Simulation summary

compound  system  method  remark  total reaction energy of the layer divided by its number of molecules [eV]  reaction energy of re-inserting the least stable molecule into the layer [eV]
clean (001) surface of C54-type TiSi2  full inhibitor layer of 3-hexyne (bound by hexyne → C6H9* + H*), 1.57 nm² cell, 2.6 molecules per nm²  RPBE//r²SCAN+rVV10  r2SCAN+rVV10 missed its lab check on layers' densities and losses; the slab has a lower form  -0.35  -0.26
bare TiN(100)  full inhibitor layer of acetic acid (bound by AcOH → C2H3O2* + ½ H2), 1.78 nm² cell, 5.6 molecules per nm²  r²SCAN+rVV10  this method missed its lab check on layers' densities and losses  -2.55  -2.50